Simulation summary

2-MnP4(010) in P-1, slab thickness = 10.8 Å; PBE+U (remark: doubtful: it includes the strain energy of another functional's geometry); specific surface energy 0.98 J m-2
nickel iridium silicide NiIrSi2 in Pmn21, (100) surface plane, slab thickness = 5.2 Å; DFT-PBEsol; specific surface energy 2.22 J m-2